DFT results

[DFT-r2SCAN] La3Cu2In7 (space group Cmmm): avg. Bader vol. (La) = 24.8 Å^3, avg. Bader vol. (Cu) = 18.9 Å^3, avg. Bader vol. (In) = 27.5 Å^3